Pt7Ca3Si4 in C2/m by r2SCAN => electrons per atom (filled shells, Pt 5d) 9.1, band centre from the Fermi level (filled shells, Pt 5d) -3.91 eV, electrons per atom (filled shells, Si 3p) 3.0, band centre from the Fermi level (filled shells, Si 3p) -4.28 eV
K2RbOI in P4/mmm by r2SCAN+rVV10 => electrons per atom (filled shells, I 5p) 5.7, band centre from the valence band top (filled shells, I 5p) -4.07 eV